Simulation summary

## SrP in P-62m, #189
r2SCAN+rVV10 results
ρ: 3.50 g cm⁻³
energy relative to competing phases: -19 meV/atom
cohesion energy: 4.01 eV/atom